At the r2SCAN+rVV10 level, triclinic CuAgAsP3 (space group P-1, #2) shows a formation energy per atom of -0.07 eV/atom.
At the r2SCAN+U+rVV10 level, orthorhombic TiCl2 (space group Cmcm, #63) shows a B0 of 25 GPa.
According to r2SCAN, the (101) facet of monoclinic Hf3Ti2Nb5O15N5 (space group P2_1, #4) has a surface formation energy of 1.40 J/m^2.
According to r2SCAN, wurtzite GeSi has a formation energy per atom of 0.03 eV/atom.
At the r2SCAN level, the (041) facet of orthorhombic LiCoB4 (space group Pbam, #55) shows a surface formation energy of 1.96 J/m^2.
At the r2SCAN level, tetragonal MnPd6Tl (space group I4mm, #107) shows a theoretical electronic band gap of 0.00 eV.
At the r2SCAN level, HfGeC6 (space group P63mc) shows a maximum electromechanical coupling coefficient k_t² of 1.7 %, a highest longitudinal piezoelectric charge constant of 1.2 pC/N, an e33,max of 0.48 C/m2, a maximum effective transverse piezoelectric coefficient e31,f of 0.38 C/m2, a highest longitudinal piezoelectric g constant of 11.1 mV m/N and a highest thin-film figure of merit for energy harvesting (e31,f²/ε) of 1.1 GPa.
At the HSE06 level, orthorhombic CuGe2O5 (space group Pnma, #62) shows a largest site-resolved magnetic moment of 0.77 μ_B, a magnetisation μ0M of 0.00 T and an energy of the lowest non-ferromagnetic order relative to the ferromagnetic state of -3 meV per magnetic atom.